In3Ga3P2As4 (space group Pm) by HSE06 hybrid DFT (remark: doubtful: it includes the strain energy of another functional's geometry) -> E_mix (ref. In3PAs2 and Ga3PAs2, both Pm) 23.09 meV/atom